## a single Au adatom on monolayer MoTe2
transition-state theory on HSE06//r²SCAN+rVV10 with r²SCAN+rVV10's prefactor results
remark: the same calculation in r2SCAN+rVV10 missed its lab check on barriers
hopping rate per path in the easiest direction at 25 °C: 6.7e+09 s⁻¹
hopping rate per path in the easiest direction at 100 °C: 2e+10 s⁻¹
hopping rate per path in the easiest direction at 250 °C: 7e+10 s⁻¹

## single Co adatom on the Cu(100) surface whose outermost layer is one-quarter Cr
transition-state theory on RPBE with PBEsol's prefactor results
remark: not checked against measurements; the search for paths was incomplete; the added element's arrangement is assumed
hopping rate per path in the easiest direction at 25 °C: 310 s⁻¹
hopping rate per path in the easiest direction at 100 °C: 33000 s⁻¹
hopping rate per path in the easiest direction at 250 °C: 6.7e+06 s⁻¹
hopping rate per path in the easiest direction at 400 °C: 1.3e+08 s⁻¹